Formula, Symmetry, System, Functional, Lattice constant a [Å], Lattice constant c [Å], Density [g/cm³], Mean distance to the nearest neighbour [Å], Shortest distance from Pt to its first shell of neighbours [Å], Longest distance from Pt to its first shell of neighbours [Å]
Co4PtAl5, P4/mmm, -0.8% biaxial strain in the (001) plane, r2SCAN meta-GGA, 2.782, 15.22, 7.976, 2.465, 2.682, 2.782